Compound, Space group, System, Functional, Remark, Result
Pt3NiAl4, "R3, no. 146", under -0.5% of biaxial strain in the (0001) plane ({111} on the underlying cubic axes), DFT-PBEsol, doubtful, N(E) within ~0.4 eV of E_F 0.191 states/eV per atom
Hf2TiN3, "I4/mmm, no. 139", "Zr substitutional on Hf, 1 in 10", DFT-PBEsol, -, N(E) within ~0.4 eV of E_F 0.355 states/eV per atom
dinickel silicide (Ni2Si), "Pnma, no. 62", -, revTPSS, -, N(E) within ~0.4 eV of E_F 0.419 states/eV per atom
geversite (platinum diantimonide), -, -, TPSS, -, N(E) within ~0.4 eV of E_F 0.189 states/eV per atom
Ag6InSn, "P4/mmm, no. 123", -, DFT-PBE, doubtful, N(E) within ~0.4 eV of E_F 0.283 states/eV per atom
HfTi2TaSi8, "Pm, no. 6", "Mg substitutional on Ti (site 2 of 2), 1 in 4", DFT-r2SCAN, -, N(E) within ~0.4 eV of E_F 0.285 states/eV per atom
Ti, Fm-3m, -, DFT-PBEsol, -, N(E) within ~0.4 eV of E_F 1.629 states/eV per atom
Pt5ZnP, "P4/mmm, no. 123", "neutral Zn-on-P antisite defect, 28-atom cell", DFT-PBE, doubtful, N(E) within ~0.4 eV of E_F 0.587 states/eV per atom
ordered W0.75Mo0.25, "Cmmm, no. 65", -, DFT-r2SCAN, -, N(E) within ~0.4 eV of E_F 0.466 states/eV per atom
Hf3Zr2N5, R-3m, -, r²SCAN+SOC, -, N(E) within ~0.4 eV of E_F 0.317 states/eV per atom
FeCoPtNi, "Pmmm, no. 47", "Zn substitutional on Co, 25% Zn", DFT (LDA), -, N(E) within ~0.4 eV of E_F 0.856 states/eV per atom; spin polarization near the Fermi level -41.61 %; total spin magnetic moment of the cell 19.88 μB; largest single-site spin moment (m_max) 2.856 μB
Pt3Zn3Ge2, "Pm, no. 6", "Mg substitutional on Zn (next to 5 Pt and 1 Zn), 8.33% Mg", DFT-PBEsol, -, N(E) within ~0.4 eV of E_F 0.320 states/eV per atom
ScTaC2, "P6_3/mmc, no. 194", "neutral vacancy on the C sublattice, 32-atom cell", DFT-PBEsol, -, N(E) within ~0.4 eV of E_F 0.256 states/eV per atom
Sn2PbSiGe4, "Pm, no. 6", "Bi substitutional on Sn (next to 4 Ge), 25% Bi", DFT-r2SCAN, -, N(E) within ~0.4 eV of E_F 0.256 states/eV per atom
Pt3Ag, "Cmmm, no. 65", "neutral vacancy on the Pt sublattice (site 1 of 2), under +0.5% of biaxial strain in the (110) plane, 32-atom cell", DFT-PBEsol, -, N(E) within ~0.4 eV of E_F 0.888 states/eV per atom
CuZnO2, "P3m1, no. 156", "Ga substitutional on Zn, 25% Ga", rSCAN, -, N(E) within ~0.4 eV of E_F 0.532 states/eV per atom